Formula  System  Functional  Near-Fermi-level density of states (DOS, window half-width ≈ 0.4 eV) [states/eV per atom]
MoReS4  sheet  r²SCAN  0.394